Calculated properties

compound & space group & method & result \\
\hline
B$_3$InN$_4$ & Cm & r2SCAN & E$_{form}$ -0.65 eV per atom \\
CaSr$_2$Te$_3$ & P$\bar{3}$m1 & r2SCAN & density ρ 4.596 g/cc; mean nearest-neighbour distance 3.284 Å; lattice parameter a 4.669 Å; length of lattice vector c 11.45 Å; average Te-site bond length (6 nearest neighbors) 3.303 Å \\